First-principles data

monoclinic CaOS2V (C2/m, No. 12)
functional: r2SCAN+rVV10
net magnetization: 0.21 μB per atom

orthorhombic Cd2RhSr(170) slab (Cmcm, No. 63)
functional: r2SCAN
work function: 2.90 eV

CaAg2SnS4 (I-42m)
functional: G₀W₀@r2SCAN, with spin-orbit coupling where it matters, averaged at 300 K, over all directions
G₀W₀ mean hole effective mass mh*: 1.07 m_0

trigonal BiSb2Se3 (P-3m1, No. 164)
functional: r2SCAN+rVV10
bulk modulus B: 35 GPa